Computed values

| crystal | symmetry | system | functional | calculated bandgap energy [eV] |
|---|---|---|---|---|
| GeSn4S7Se3 | P3m1 | - | r²SCAN | 0.3 |
| Ba₃VN₃ | Cmcm | - | evGW0@r²SCAN | 0.3 |
| Ta₅W₃N₆ | C2/m | - | HSE06 | 0.0 |
| LaTlSeTe | P6̄m2 | - | PBE0 | 2.5 |
| FeS₆F₂ | P1̄ | AFM, alternating (001) planes | r²SCAN0 | 3.5 |
| C6HF5O | Cc | -2% uniaxial strain along [100] | PBEsol0 | 5.0 |
| TiCoNiZn | F-43m | - | LDA (VWN) | 0.0 |
| CS2 | P42/mnm | - | HISS | 4.4 |
| CuGa₂Te₄ | I4̄2m | initially I4̄2m | r²SCAN | 0.0 |
| Al₅Ga₃P₄As₄ | P1 | uniaxial strain ∥ [100]: -4.5% | HSE06 | 0.0 |
| Sc4AlInSi4 | P4/m | +6.75% shear strain between [110] and [001] | PBEsol | 0.0 |
| Ga₄Al₂PSb₅ | P3m1 | - | PBEsol | 0.0 |
| SnTe₂ | P6₃/mmc | - | HSE06 | 0.0 |
| YCuPb | P6₃/mmc | - | rev-vdW-DF2 | 0.0 |
| TaPtS₂Se₂ | P2/m | - | optB88-vdW | 0.0 |
| Co₂S | Cmcm | under +3% shear between [001] and [100] | PBEsol+DMFT | 0.0 |